crystal  case  functional  remark  binding energy of occupied level 13, counted from the highest, with levels of like energy grouped [eV]  binding energy of occupied level 14, counted from the highest, with levels of like energy grouped [eV]  binding energy of occupied level 15, counted from the highest, with levels of like energy grouped [eV]  binding energy of occupied level 16, counted from the highest, with levels of like energy grouped [eV]  binding energy of occupied level 17, counted from the highest, with levels of like energy grouped [eV]  binding energy of occupied level 18, counted from the highest, with levels of like energy grouped [eV]
gaseous tfac  name: the neutral radical of the trifluoroacetylacetonato ligand  G0W0@ωB97X-D3(BJ)//ωB97X-D3(BJ)  not checked against measurements  16.2  16.2  16.3  16.6  16.8  16.9
gaseous WO2(NEt2)2  name: bis(diethylamido)dioxotungsten  G0W0@ωB97X-D3(BJ)//ωB97X-D3(BJ)  not checked against measurements  13.4  13.6  13.7  14.4  14.7  15.1